compound & space group & system & method & result \\
\hline
LuNi & Pnma, orthorhombic & r2SCAN-optimized geometry with lattice parameters b < c < a & r2SCAN & ballistic-limit conductance per cross-sectional area, current crossing the (001) plane 0.390 ×10¹⁵ S/m²; ballistic-limit conductance per cross-sectional area, current crossing the (100) plane 0.555 ×10¹⁵ S/m²; ballistic-limit conductance per cross-sectional area, current crossing the (010) plane 0.638 ×10¹⁵ S/m²; ballistic-limit conductance per cross-sectional area, current crossing the (110) plane 0.651 ×10¹⁵ S/m²; ballistic-limit conductance per cross-sectional area, current crossing the (101) plane 0.464 ×10¹⁵ S/m²; ballistic-limit conductance per cross-sectional area, current crossing the (011) plane 0.555 ×10¹⁵ S/m² \\
Lu$_{2}$Ir$_{3}$Si$_{5}$ & Ibam, orthorhombic & r2SCAN-optimized geometry with lattice parameters c < a < b & r2SCAN & ballistic-limit conductance per cross-sectional area, current crossing the (111) plane 0.273 ×10¹⁵ S/m² \\